DFT results

| Formula | Space group | Case | Functional | Remark | Result | measured |
|---|---|---|---|---|---|---|
| cubic LaAlO3 | Pm-3m | - | SevenNet-l3i5 (machine-learned potential) | without LO-TO splitting | highest zone-center phonon 630 cm⁻¹ | - |
| β-InSe | P63/mmc | - | PBE+D3(BJ) | - | volume 29.5 Å³ per atom | - |
| LaY5O9 | Cm | - | PBE | - | lattice constant a 14.13 Å; lattice constant b 3.552 Å; lattice constant c 8.749 Å; density 5.577 g/cm³; mean distance to the nearest neighbour 2.271 Å; β of the conventional cell 99.42 ° | - |
| tetragonal LaScAl₂O₆ | P4/mmm, no. 123 | - | PBE | doubtful | hole mass (harmonic mean over directions) 0.851 m_e | - |
| monoclinic BaCaCd₄Sb₄ | P2/m, no. 10 | uniaxially strained by +3% along [010] | PET-OMat-S (machine-learned potential) | - | energy relative to the unstrained cell 4.263 meV/atom; uniaxial stress, positive in tension 1.439 GPa | - |
| cubic Cu | Fm3̄m, no. 225 | - | PBE | - | mean distance to the nearest neighbour 2.576 Å; lattice constant a 3.642 Å; mean distance from the Cu site to its 12 nearest neighbours 2.576 Å | a = 3.615 Å (fcc) |
| cubic NiSc | Pm3̄m, no. 221 | in the NiTi lattice | rSCAN | - | density of states within about 0.2 eV of the Fermi level 0.544 states/eV per atom; mean Fermi velocity 6.958 10⁵ m/s; largest spin moment on one atom 0.000 μB | - |
| rhombohedral Ta₃Nb₂C₅ | R3̄m, no. 166 | +0.5% equibiaxial strain in (0001) | PBEsol | - | density of states within about 0.2 eV of the Fermi level 0.342 states/eV per atom; energy relative to the unstrained cell 1.068 meV/atom; mean in-plane stress, positive in tension 3.145 GPa | - |